Simulation summary

alpha-Al₂O₃, Pb at the Al position, most stable geometry for each charge state | HSE (remark: not checked against measurements) | lowest principal value of the force dipole tensor at defect charge q = +1, Fermi level at the top of the valence band (positive when it dilates the crystal) 19.0 eV | elastic dipole tensor, middle principal component, q = +1, EF at VBM, positive if the defect expands the lattice 19.0 eV | largest elastic dipole eigenvalue at charge +1, Fermi energy at the valence-band maximum (positive if the lattice expands) 22.4 eV
Si, complex formed by Pt at a substitutional site and Sb at a substitutional site, most stable geometry for each charge state | DD-r2SCAN | lowest principal value of the force dipole tensor at defect charge q = +1, Fermi level at the top of the valence band (positive when it dilates the crystal) 0.5 eV | elastic dipole tensor, middle principal component, q = +1, EF at VBM, positive if the defect expands the lattice 0.5 eV | largest elastic dipole eigenvalue at charge +1, Fermi energy at the valence-band maximum (positive if the lattice expands) 17.6 eV